Calculated properties

LDA predicts that neutral Ga on the In site (next to 1 Ga, 2 Se and 1 Te) in a sheet of In2Ga4Te5Se (36-atom cell, from the pure elements) (remark: doubtful: it includes the strain energy of another functional's geometry) has an E_f of -0.1 eV.
r²SCAN+D3(BJ)-ATM predicts that neutral Be on the Ag site in BeAgVO4 (space group I-4) (35-atom cell, from the pure elements) has an E_f of -0.9 eV.
PBEsol predicts that a neutral La monovacancy in La2Ni2Zn (space group Immm) (30-atom cell, from the pure elements) has an E_f of 2.1 eV.
HSE06 gives a neutral vanadium monovacancy in V2RhC (space group P6_3/mmc) (32-atom cell, from the pure elements) (remark: doubtful: it includes the strain energy of another functional's geometry) an E_f of 4.2 eV.
HSE06 predicts that neutral Se on the Pb site (next to 2 S and 4 Te) in Pb5SSe2Te2 (space group Immm) (30-atom cell, from the pure elements) (remark: doubtful: a reported test of magnetic order or of stability may not show what is said of it) has an E_f of 1.7 eV.
PET-OMat-S (machine-learned potential) predicts that a neutral Zr-on-Hf antisite in Hf2Zr5NbN8 (space group P2/m) (32-atom cell, from the pure elements) has an E_f of 0.0 eV.
r2SCAN predicts that a neutral Tl monovacancy in TlBi2Cl7 (space group P-1) (40-atom cell, from the pure elements) (remark: doubtful: it includes the strain energy of another functional's geometry) has an E_f of 3.3 eV.
HSE06 gives neutral Ge on the In site (site 1 of 3) in Ba2In4GeSn3 (space group P-4m2) (30-atom cell, from the pure elements) (remark: doubtful: it includes the strain energy of another functional's geometry) an E_f of 0.6 eV.
r²SCAN+SOC predicts that a neutral F interstitial in MgPbSe2 (space group P-1) (32-atom cell, from the pure elements) (remark: doubtful: it includes the strain energy of another functional's geometry) has an E_f of -3.0 eV.
PET-OMat-S (machine-learned potential) predicts that a neutral Y monovacancy in LaYRh4Si4 (space group P4/mmm) (40-atom cell, from the pure elements) has an E_f of 4.0 eV.
MACE-MPA-0 (machine-learned potential) gives neutral Mg on the Zn site in Mg3Pt4Zn (space group I4/mmm) (32-atom cell, from the pure elements) an E_f of -0.5 eV.
MACE-MPA-0 (machine-learned potential) gives neutral Al on the P site (next to 2 Al and 2 Ga) in Ga4AlP4As (space group I-4m2) (50-atom cell, from the pure elements) an E_f of 2.4 eV.
r²SCAN+SOC gives a neutral C vacancy (site 3 of 4) in Ta2TiC3 (space group P-3m1) (48-atom cell, from the pure elements) an E_f of 1.1 eV.
r2SCAN gives a neutral Sr monovacancy in Sr3Nb4O12 (space group Im-3) (38-atom cell, from the pure elements) (remark: doubtful) an E_f of 3.8 eV.
HSE06 gives a neutral Te vacancy (site 1 of 2) in Y4SiSbTe2 (space group P2/m) (32-atom cell, from the pure elements) (remark: doubtful: it includes the strain energy of another functional's geometry) an E_f of 4.2 eV.
r2SCAN gives a neutral Ti-on-Al antisite in TiMn2Al (space group Fm-3m) (32-atom cell, from the pure elements) (remark: doubtful) an E_f of 0.8 eV.
vdW-DF-cx gives a neutral Bi monovacancy in Ti6PdBi (space group Pm-3) (32-atom cell, from the pure elements) (remark: doubtful: it includes the strain energy of another functional's geometry) an E_f of 3.6 eV.
r²SCAN+rVV10 gives a neutral S monovacancy (site 2 of 5) in Cd4Zn2S5Te (space group P3m1) (36-atom cell, from the pure elements) an E_f of 3.1 eV.
r2SCAN gives a neutral Au interstitial in Ti4AuSiN2 (space group P-6m2) (32-atom cell, from the pure elements) an E_f of 1.8 eV.
r2SCAN gives neutral Au on the S site in Mn2AuS4 (space group Fd-3m) (28-atom cell, from the pure elements) (remark: doubtful) an E_f of 1.3 eV.
PBEsol gives neutral interstitial C in Hf3PtCu2Zn3 (space group P31m) (27-atom cell, from the pure elements) an E_f of 0.2 eV.
vdW-DF3-opt1 gives a neutral Hf monovacancy in HfWN (space group P3m1) (27-atom cell, from the pure elements) (remark: doubtful: it includes the strain energy of another functional's geometry) an E_f of 3.4 eV.
PBEsol predicts that a neutral Se interstitial in Sc4CSe3 (space group Cmmm) (32-atom cell, from the pure elements) has an E_f of 1.9 eV.
PET-OMat-S (machine-learned potential) gives a neutral As vacancy (site 1 of 2) in Ga6AlP5As2 (space group Cm) (42-atom cell, from the pure elements) an E_f of 2.9 eV.